DFT results

Ba2SrTeO6 in I4/m / HSE / calculated electronic band gap 5.42 eV
KInTe2 in I4/mcm / HSE / calculated smallest direct gap 2.07 eV / calculated fundamental gap including spin–orbit effects 1.64 eV / ρ 4.79 g/cc / E_hull (compound itself excluded from the hull) -64 meV/atom
NiHf(BO3)2 in Pnn2 / r2SCAN+U / ρ 5.67 g/cc / E_hull (compound itself excluded from the hull) 56 meV/atom
RbHTe2O6F2(010) slab in P1 / r2SCAN+rVV10 / surface energy σ 0.29 J/m^2
LiCe2Os3 in C2/m / r²SCAN (remark: the magnetic order is undecided) / total magnetic moment per atom 0.17 μ_B/atom
SrCa2Al6C6 in Pnma / r²SCAN / ρ 3.44 g/cc / E_hull (compound itself excluded from the hull) 94 meV/atom / cohesive energy (E_coh) 5.10 eV/atom
2H-CuAlO2 in P63/mmc / r2SCAN+U, under hydrostatic pressure / hydrostatic bulk modulus 179 GPa
Mg2RhSb3O10(OH)2 in P-1 / GGA-PBEsol / ρ 4.95 g/cc / E_hull (compound itself excluded from the hull) 82 meV/atom
Ba12SrO6(O2)7 in I4mm / r²SCAN / ρ 5.70 g/cc / E_hull (compound itself excluded from the hull) 12 meV/atom / cohesive energy (E_coh) 4.85 eV/atom
LiAgZnGeO4 in Pc / derived from HSE06, and from the study of doping limits (r2SCAN, against HSE06's band edges) / energy difference between the n-type and p-type doping limits 0.97 eV
Sr23CePoTe7O48 in P-1 / r2SCANh / total magnetic moment per atom 0.00 μ_B/atom
Li8Mg3Zn3S10 in Pmm2, P-for-S substitution (P_S) / r²SCAN / width of the acceptor-related luminescence band at room temperature 0.43 eV
CsWO3F in P-6 / r²SCAN / high-frequency dielectric constant ε∞ (r2SCAN) 3.28
Sc2AsP in R-3m / r²SCAN / ΔEf -1.64 eV/atom
TaRe2C in I4/mmm / r²SCAN / ΔEf -0.25 eV/atom
Hg2In8SnSe3S13 in R3m / r²SCAN / total magnetic moment per atom 0.00 μ_B/atom